[harmonic transition-state theory on optB88-vdW//rev-vdW-DF2] reaction ScI3* + H* → ScI2* + HI* on Sc/Si-terminated ScSi(010) (axes c < a < b) (remark: the same calculation in rev-vdW-DF2 missed its lab check on barriers; close to its periodic image, so may depend on the cell's size; no saddle, and the path may rise further): log10 of the forward rate constant in site⁻¹ s⁻¹ at 200 °C and unit coverages = -17.3, log10 of the forward rate constant in site⁻¹ s⁻¹ at 300 °C and unit coverages = -11.8, log10 of the forward rate constant in site⁻¹ s⁻¹ at 400 °C and unit coverages = -7.8, log10 of the reverse rate constant in s⁻¹ at 300 °C, per site at unit coverages = 13.1
[harmonic transition-state theory on optB88-vdW//rev-vdW-DF2] the reaction CH3C(CH2)NC* → CH3C(CH)NC* + H* on Ni(111) (remark: the same calculation in rev-vdW-DF2 missed its lab check on barriers): log10 kf(200 °C) in s⁻¹ = 8.9, log10 kf(300 °C) in s⁻¹ = 9.8, log10 kf(400 °C) in s⁻¹ = 10.4, log10 of the reverse rate constant in s⁻¹ at 300 °C, per site at unit coverages = 7.7